First-principles data

- Ca2Sb2O2Se3(001) surface in C2/m, half a layer of Se termination above Sb, from the bulk band edges: r2SCAN E_vac − E_CBM 4.15 eV
- Y6CrGe2S14 in P1, (011) surface, ending in S over S and Y, from the bulk band edges: r2SCAN E_vac − E_CBM 3.76 eV
- Y5Co2O12(010) surface in P1, 2 Y termination above 4 O, from the bulk band edges: r2SCAN+U E_vac − E_CBM 3.36 eV
- Rb3Nb2Br9(10-11) surface in P63/mmc, Br termination above Rb, from the bulk band edges: r2SCAN+rVV10 E_vac − E_CBM 3.89 eV